Computed values

[r²SCAN+D3(BJ)] ordered Sb₂Se₁.₂₅S₁.₇₅ (Pm) (remark: doubtful: it includes the strain energy of another functional's geometry): energy of mixing ΔE_mix (reference states: Sb₂Se₃ and Sb₂S₃, both in space group Pnma) = 2.551 meV per atom
[r2SCAN] Sb4Se5S (Pmn21) (remark: doubtful: it includes the strain energy of another functional's geometry): energy of mixing ΔE_mix (reference states: Sb₂Se₃ and Sb₂S₃, both in space group Pnma) = 0.803 meV per atom